Task: estimate the r²SCAN+rVV10 result for the etch step NF3(g) → F (on 3 Pd) + NF2 (on 1 Pd) (NF3 breaking its N-F bond) on clean Pd(111) surface (cell area 1.05 nm²) (remark: r2SCAN+rVV10's magnetism here may be an artefact).
Answer: Bader charge of the reacting Pd atom at the transition state 0.07 e, Bader charge of the reacting N atom at the transition state 0.68 e and Bader charge of the reacting F atom at the transition state -0.38 e